When monoclinic CdPb3Te4 in C2/m, #12 is calculated with r2SCAN, the average distance from Te to its 6 nearest neighbors is 3.215 Å.